Computed values

| Crystal | Space group | System | Functional | E_surf [J m-2] |
|---|---|---|---|---|
| Ni7RhAs7Se8S(01-1) surface | P1 | nonmagnetic calculation | r2SCAN | 0.47 |